Crystal; Space group; System; Method; Remark; Result
KLaMnO4; P4/nmm, #129; -; PBE+U; -; volume 14.0 Å^3/atom
TaWMoS6; P3m1, #156; under biaxial strain of +0.75% in the (0001) plane; r²SCAN+D3(BJ); -; "density of states within about 0.2 eV of the Fermi energy 0.257 states/eV per atom; E_strained − E_unstrained 1.909 meV per atom; average in-plane normal stress (+ tensile, − compressive) 2.168 GPa"
TaWS4; P-6m2, #187; -; rev-vdW-DF2; -; volume 18.7 Å^3/atom
Li3In; Fm-3m, #225; at the lattice parameters of Li3Hg; PET-OMat-S (machine-learned potential); -; "speed of sound (longitudinal, polycrystalline) 3.940 km/s; transverse sound velocity v_t of the polycrystalline aggregate 2.198 km/s; Debye temperature Θ_D from the average sound velocity 281.3 K"
Pb4Mg4S7Se; Cm, #8; -; WC; -; CBM effective mass 0.62 mₑ
GeSi5; P3m1, #156; -; DFT-PBEsol; -; "second-order elastic constant C33 186.7 GPa; second-order elastic constant C44 54.59 GPa; isotropic Poisson ratio (VRH) 0.225; empirically estimated Vickers hardness 9.123 GPa; speed of sound (longitudinal, polycrystalline) 7.685 km/s; transverse sound velocity v_t of the polycrystalline aggregate 4.577 km/s"
MoSnTe4; P3m1, #156; -; DFT (LDA); doubtful: it includes the strain energy of another functional's geometry; formation energy from the elements 0.03 eV/atom
GdYAs2; R-3m, #166; -; PBEsol+U; -; magnetic moment 1.75 μB per atom